First-principles data

## Pd₄Ge in Cmmm, no. 65, (100) surface plane, film thickness 4.0 Å
HSE06 results
calculated band gap Eg: 0.0 eV

## ScNiGa₂ in Cmcm, no. 63
vdW-DF2 results
calculated band gap Eg: 0.0 eV